Computed values

## Ni2CuIn (P4/mmm)
LDA results
N(E) within ~0.2 eV of E_F: 0.321 states/eV per atom

## Ba2CaRuSe6 (I4/m), +2.4% biaxial strain in the (001) plane
r²SCAN results
N(E) within ~0.2 eV of E_F: 0.535 states/eV per atom
spin polarisation of the electronic states near the Fermi level: -45.61 %
max. atomic spin moment m_s: 0.899 Bohr magnetons
strain energy per atom: 12.00 meV atom⁻¹
mean in-plane stress (negative in compression): 1.883 GPa

## Fe4PtNi3 (C2/m)
r²SCAN results
N(E) within ~0.2 eV of E_F: 0.554 states/eV per atom
spin polarisation of the electronic states near the Fermi level: -53.67 %
max. atomic spin moment m_s: 2.967 Bohr magnetons

## Au3In (Pmmn), +2.25% biaxial strain in the (001) plane, other dimensions held
r²SCAN results
N(E) within ~0.2 eV of E_F: 0.311 states/eV per atom
mean in-plane stress (negative in compression): 5.381 GPa